DFT results

hydroxylated monoclinic HfO$_{2}$ (-111) facet with 2.3 terminal OH and 2.3 μ-OH groups per nm², surface Hf atom (bonded to 6 O, and to F of the adsorbate; 1.9 Å below the adsorbate-free surface's top heavy atom; one of 2 alike) beside intact adsorbed octafluorocyclobutane, coverage 0.76 per nm² | r2SCAN on r2SCAN+rVV10 geometries | ground-state Bader charge of Hf: 2.63 e | Q$_{Bader}$ of Hf (final state, incl. core-hole charge): 2.77 e | spread of initial-state Hf 4f7/2 binding-energy shifts over like sites (maximum minus minimum): 0.08 eV